Simulation summary

According to PBEsol, Eu2H3I [P-3m1, #164] has a density of 7.005 g/cm³, a mean distance to the nearest neighbour of 2.535 Å, a lattice constant a of 4.032 Å, a lattice constant c of 7.306 Å and a mean distance from the I site to its 14 nearest neighbours of 3.440 Å.
According to r2SCAN, Cu2HgGeS4 [P1, #1] has a density of 5.400 g/cm³, a mean distance to the nearest neighbour of 2.277 Å, a lattice constant a of 6.581 Å, a lattice constant b of 6.590 Å and a lattice constant c of 7.847 Å. Experiment gives Cu2HgGeS4 (low-temperature tetragonal, I-42m) a density of 5.5339 g/cm³ (calculated from X-ray cell).